Calculated properties

Q: What does hybrid DFT (HSE06) give for O(C)-O(C) in diamond (carbon) (charge -1, spin 1/2, about Cs symmetry, nucleus: C with 3 C at 1.46 to 1.47 Å, 4.36 Å from the atom with the most spin)?
A: The A_iso(¹³C) is 19.2 MHz, the dipolar part of the ¹³C hyperfine interaction, (A∥ − A_iso)/2 is 6.23 MHz, the Voronoi atomic spin population ρ is 0.051 electrons, the s contribution to the site's PAW-sphere spin magnetisation is 0.004 electrons and the p-orbital spin population in the atom's PAW sphere is 0.033 electrons.

Q: What does HISS give for an interstitial O defect in the near-interface region of an amorphous Al2O3/bixbyite In2O3(001) stack (0.0 Å into the amorphous Al2O3 from interface 2, bonded to 2 Al + 1 O at charge +2, bonded to 4 In at charge -2) (remark: one site in one model; the defect moves or rebonds away from this site; its depth differs with its charge; the same calculation in HSE06 missed its lab check)?
A: The effective correlation energy U (negative for negative-U behavior), charge state -1 is -1.06 eV.

Q: What does harmonic transition-state theory on rev-vdW-DF2 give for Ni(CO)4* → Ni(CO)3* + CO* on Al-terminated Ni2Al3(10-11) (remark: this method missed its lab check on barriers)?
A: The base-10 logarithm of the forward reaction rate constant in s⁻¹ at 200 °C is 9.8, the base-10 logarithm of the forward reaction rate constant in s⁻¹ at 300 °C is 10.2, the base-10 logarithm of the forward reaction rate constant in s⁻¹ at 400 °C is 10.5 and the common logarithm of the reaction probability per molecule striking the surface from the gas at 300 °C is 0.0.

Q: What does LAK ΔSCF on r2SCAN geometries give for a Ti atom (bonded to 5 N at 2.05 to 2.16 Å; 2.1 Å from the defect's centre; in the electrode's outer plane) at an O vacancy (2.0 Å into the monoclinic ZrO2(010) from the electrode's outer plane) in a stack of TiN(001)/m-ZrO2(010)/TiN(001) stack (remark: atoms' shifts narrowly missed their lab check; one small model of the interface; the stack has a lower, rebuilt form; the stack's own moments are left out)?
A: The change in the same atom's Ti 2p binding energy on introducing the defect is -0.31 eV.

Q: What does LAK on r2SCAN geometries give for an O atom (bonded to 2 Ga and 1 Zn; 3.52 Å from the defect) at an O vacancy (charge +2; the missing O was bonded to 2 Ga and 1 Zn; nearest metals Zn at 2.6 Å, Ga at 2.9 Å, Ga at 3.0 Å, Zn at 3.1 Å and Zn at 3.2 Å) in a-In–Ga–Zn–O with cation ratio In:Ga:Zn = 1:1:2 (remark: such values missed their lab check; a learned potential made the glass; includes a lasting rearrangement of the glass)?
A: The ¹⁷O quadrupole coupling constant (C_Q) is 4.36 MHz.

Task: estimate the DFT (r2SCAN) result for V_N + Cl near the Si2N2O/Si(001) interface (at a depth of 0.2 Å in the Si from interface 1) (remark: one site in one model; shallow levels aren't counted).
Answer: stable charge state at the Si VBM 1 e and thermodynamically stable charge state for EF at the Si CBM 0.00 e

Q: What does r2SCAN with half a core hole give for an O atom (neighbours In at 2.08 Å (which has 5 O), In at 2.12 Å (5 O), In at 2.12 Å (5 O); 2.68 Å from the defect) at an O vacancy (charge +2; the missing O was bonded to 3 In; nearest metals In at 2.4 Å, In at 2.6 Å, In at 2.8 Å, In at 2.8 Å and Ga at 2.9 Å) in amorphous indium gallium oxide with an atomic In:Ga ratio of 3:1 (remark: such values missed their lab check; a learned potential made the glass)?
A: The defect-induced shift of the same atom's O K-edge onset is -0.49 eV and the shift of the intensity-weighted mean energy of the O K-edge absorption vs. the same atom with the defect absent is -0.25 eV.

Task: estimate the DFT (PBEsol) result for the band of the antisymmetric C-H stretch of CH3 bonded to N (mixed with the symmetric C-H stretch of CH3 bonded to C; antisymmetric C-H stretch of CH2 bonded to C and N; the lower in wavenumber of 2 such; one mode per cell) at the reacting site after the step (O)2Hf(NEtMe)2* + H2O → (O)2Hf(NEtMe)(OH)* + HNEtMe (earlier: Hf(NEtMe)4 binds at O-H and loses NEtMe as HNEtMe, then the grafted group loses NEtMe as HNEtMe to another O-H) on amorphous SiO2 with 4.1 OH per nm² (1.5 nm² cell) (remark: such values missed their lab check in r2SCAN+rVV10; one small patch, and a learned potential made the glass; the product may have lower forms).
Answer: harmonic frequency ω 2945 cm^-1